Within HSE06+D3, BaAt2 [P-3m1, no. 164] is found to have a volume of 56.1 Å³ per atom.
LaYCd6 intermetallic [P4/mmm, no. 123] (3/3 superlattice) was studied in PBEsol, where its energy of formation equals -0.32 eV per atom.
Within HISS, NbVC2 [Pmmn] (4 + 4 superlattice) is found to have a volume of 9.8 Å³ per atom.
Ag2Au intermetallic [P-3m1, no. 164] was studied in LDA, where its density of states within about 0.4 eV of the Fermi level equals 0.259 states/eV per atom.
HfZrTiAlN [Amm2, no. 38] (1/1 superlattice) was studied in PBEsol, where its density of states within about 0.4 eV of the Fermi level equals 0.566 states/eV per atom and its highest zone-centre vibration of the computed cell equals 554.2 cm⁻¹.
Sr2CoGe (strontium cobalt germanide) [R3m, no. 160] was studied in HSE06, where its calculated band gap equals 0.00 eV.
MnCu2Ag2ZnAl2 [P4mm] (1 + 1 superlattice) was studied in PET-OMat-S (machine-learned potential), where its elastic Debye temperature equals 295.5 K.
MnMoCo2Ni4 intermetallic [P4/mmm, no. 123] (1/1 superlattice) was studied in PBEsol+SOC, where its density of states within about 0.4 eV of the Fermi level equals 1.001 states/eV per atom, its largest spin moment on one atom equals 3.095 μB and its largest orbital moment on one atom, in size equals 0.028 μB.
Within r²SCAN, W2IrPt intermetallic [P2/m, no. 10] (4/4 superlattice) is found to have a volume of 15.1 Å³ per atom.
VZnAlGa intermetallic [Pmm2, no. 25] (4/4 superlattice) was studied in r²SCAN, where its density of states within about 0.4 eV of the Fermi level equals 0.522 states/eV per atom.
Within N12-SX, ordered SnSe0.5S0.5 [P-1, no. 2] (4/4 superlattice) is found to have a calculated band gap of 0.74 eV.
Within r2SCAN+D3(BJ), CsKCAs2 [C2/m, no. 12] (2/2 superlattice) is found to have an energy of formation of -0.11 eV per atom.